Computed values

[r2SCAN+rVV10+SOC] W2IrPt (P4/mmm, #123): ΔHf = -0.2 eV atom⁻¹
[WC] WSi3O8 (Immm, #71) (remark: doubtful: it includes the strain energy of another functional's geometry): ΔHf = -2.5 eV atom⁻¹
[GGA-PBEsol] LaIr2Ge2 (100) surface (P4/nmm, #129), 6.4 Å thick film: density of electronic states g(E) within roughly 0.2 eV on either side of the Fermi level = 0.543 states/eV per atom
[LAK] Ta3Nb3S8 (Pm): density of electronic states g(E) within roughly 0.4 eV on either side of the Fermi level = 0.392 states/eV per atom
[MACE-MPA-0 (machine-learned potential)] RbKCdO2 (110) surface (I4mm, #107), 11.3 Å thick film: specific surface energy = 0.2 J/m2
[rVV10] CoCl3 (C2/m), sheet, 1 layer: hole effective mass (harmonic mean over directions) = 3.715 m₀
[r²SCAN] wolframite-type magnesium wolframate (P2/c, #13), strontium at the tungsten position (SrW), 1 out of 8 (remark: doubtful: two programs disagree under PBEsol): substitution energy = 8.8 eV
[HSE12s] rocksaline MgMoN2, strontium at the molybdenum position (SrMo), 1 out of 8: computed energy separation between the highest filled and lowest empty states = 0.000 eV
[HSE] Bi2AsS2 (C2/m, #12), antimony at the bismuth position (SbBi) (3-fold site), doped with 5% antimony: cell length a = 10.95 angstrom, cell parameter along the b axis = 4.053 angstrom, c-axis length = 12.85 angstrom, ⟨dNN⟩ (dopant site, 3-fold coordination) = 2.615 angstrom, relative change in mean atomic volume = -0.242 %
[r²SCAN] MgTeMoO6 (P2_12_12, #18), atomically thin sheet, layer count 2: ionization energy = 8.2 eV
[HSE] Ba3LaS4 (110) surface (P2/c, #13), 11.1 Å thick film: vacuum work function = 1.3 eV
[r²SCAN] VTiTaC3 (P3m1): density of electronic states g(E) within roughly 0.4 eV on either side of the Fermi level = 0.340 states/eV per atom